DFT results

[PET-OMat-S (machine-learned potential)] tetragonal AuPd3 [I4/mmm]: lowest optical phonon at the zone centre (negative if imaginary) = 115.6 cm⁻¹
[rVV10] monoclinic NO2 [P21/c], at 2 GPa: lowest optical phonon at the zone centre (negative if imaginary) = 56.33 cm⁻¹
[PET-OMAD-S (machine-learned potential)] tetragonal Mo2Ta5 [I4/mmm]: lowest optical phonon at the zone centre (negative if imaginary) = 51.89 cm⁻¹
[r2SCAN] chalcopyrite BCuSe2, uniaxial strain ∥ [001]: -1.5%: lowest optical phonon at the zone centre (negative if imaginary) = 75.14 cm⁻¹, mean lattice thermal conductivity at 300 K = 6.869 W/(m K), lattice thermal conductivity across the c axis at 300 K = 6.548 W/(m K), lattice thermal conductivity along the c axis at 300 K = 7.512 W/(m K), mean lattice thermal conductivity at 300 K with a single isotope of each element = 7.117 W/(m K)
[MACE-MPA-0 (machine-learned potential)] Sr2Zn3Al [P-6m2]: lowest optical phonon at the zone centre (negative if imaginary) = 56.55 cm⁻¹
[LDA] hexagonal NbNi2 [P6/mmm], same cell size and shape as MoNi2 (remark: doubtful): lowest optical phonon at the zone centre (negative if imaginary) = -36.32 cm⁻¹
[PBEsol] rhombohedral ZnSiN2 (zinc silicon nitride) [R3m], pressure: 6 GPa: lowest optical phonon at the zone centre (negative if imaginary) = 160.8 cm⁻¹, mean lattice thermal conductivity at 300 K = 65.23 W/(m K), lattice thermal conductivity across the c axis at 300 K = 73.39 W/(m K), lattice thermal conductivity along the c axis at 300 K = 48.90 W/(m K), mean lattice thermal conductivity at 300 K with a single isotope of each element = 77.04 W/(m K)
[r²SCAN+rVV10] monoclinic Br2I2OTe [C2/m]: lowest optical phonon at the zone centre (negative if imaginary) = -239.0 cm⁻¹
[HSE06] B19 PdTi [Pmma], +2.4% (100) biaxial strain, out-of-plane dimension fixed: lowest optical phonon at the zone centre (negative if imaginary) = 73.66 cm⁻¹
[optPBE-vdW] monoclinic AgSScSe [Cm]: lowest optical phonon at the zone centre (negative if imaginary) = 49.17 cm⁻¹
[r2SCAN] tetragonal CuGeInS4 [I-4], under biaxial strain of +1% in the (100) plane: lowest optical phonon at the zone centre (negative if imaginary) = 82.57 cm⁻¹, mean electronic relative permittivity = 6.678, long-wavelength refractive index (mean over directions) = 2.584
[HSE06] orthorhombic B2CoNi [Amm2]: lowest optical phonon at the zone centre (negative if imaginary) = 244.7 cm⁻¹